K2MnFeC6N6 [Fm-3m]; SevenNet-0 (machine-learned potential); bulk modulus: 79 GPa
TiSn2S3Se3 [R3], under uniaxial strain of +2% in the [11-20] direction; PET-OMat-S+D3(BJ) (machine-learned potential); volume: 23.0 Å³/atom
In5MnPt6 [Immm]; GGA-PBEsol (remark: without LO-TO splitting); highest zone-center phonon: 210 cm-1
NiTe5 [Cmmm]; DFT-LDA; formation energy: 0.09 eV/atom
V5Ge3 [P63/mcm], (0001)-plane biaxial strain: -3%; r²SCAN; lattice constant a: 7.045 Å; lattice constant c: 4.994 Å; density: 7.312 g/cm³; mean distance to the nearest neighbour: 2.439 Å; shortest distance from Ge to its first shell of neighbours: 2.420 Å; longest distance from Ge to its first shell of neighbours: 2.920 Å [observed: unstrained V5Ge3 (D8_8 type, P63/mcm): a = 7.262, c = 4.953 Å (hot-pressed specimen with 38 at-% Ge, X-ray diffraction)]
TcPt3O6 [Cmmm], (010)-plane biaxial strain: -3%; r2SCAN+SOC; volume: 11.0 Å³/atom
InGaB4As6 [Cm], -3% strain along the [001] axis, no transverse cell relaxation; PET-OMat-S (machine-learned potential); energy relative to the unstrained cell: 9.691 meV/atom; uniaxial stress, positive in tension: -6.077 GPa
Ag2HfSO6 [Fm-3m], pressurized to 7.5 GPa; HSE; volume: 10.0 Å³/atom
TlAuSe [Cmcm]; HSE; density: 8.711 g/cm³; mean distance to the nearest neighbour: 2.684 Å; lattice constant a: 6.658 Å; lattice constant b: 7.781 Å; lattice constant c: 7.069 Å; mean distance from the Tl site to its 13 nearest neighbours: 3.722 Å
cubic perovskite potassium cadmium trifluoride, lattice fixed to that of RbCdF3; GW (G0W0@r2SCAN); calculated smallest direct gap: 8.121 eV; median energy of the optical transitions: 17.39 eV
rubidium hexafluorotantalate(V) (RbTaF6) [R-3m]; PET-MAD-S 1.6 (machine-learned potential); formation energy: -3.50 eV/atom
Sr2ZrO2Se2 [I4/mmm]; DD-RSH-CAM+SOC; calculated band gap: 3.17 eV